Simulation summary

compound; method; result
Si0.8125Ge0.1875/Si0.4375Ge0.4375Sn0.125 heterostructure (substrate: Si(110)); HSE06+SOC; calculated Eg(Si0.8125Ge0.1875) 0.955 eV
In0.25Al0.75N/AlN heterostructure (substrate: Al0.75Ga0.25N(0001)); HSE06+SOC; "calculated Eg(In0.25Al0.75N) 3.54 eV; calculated Eg(AlN) 5.50 eV"